DFT results

Compound	Symmetry	Case	Method	Remark	Result
TiFe2Rh	F-43m	-	DFT-PBEsol	-	N(E) within ~0.2 eV of EF 0.480 states/eV per atom; Fermi-surface average of vF 2.731 10⁵ m/s; degree of spin polarisation around EF -48.10 %; Hill shear modulus 87.14 GPa; polycrystalline Young's modulus (Hill) 230.1 GPa; elastic tensor component C11 309.2 GPa
Ti2CoGa	P4/mmm	-	v2-sregTM	-	N(E) within ~0.2 eV of EF 1.114 states/eV per atom; Fermi-surface average of vF 1.930 10⁵ m/s
MgTiAu4	Cmmm	-	MACE-MPA-0 (machine-learned potential)	-	K0 136 GPa
Sc4Ru2GaSn	R-3m	lead dopant on a tin site (PbSn), substituted fraction x = 1/4	DFT (LDA)	doubtful: it includes the strain energy of another functional's geometry	energy of substitution 0.78 eV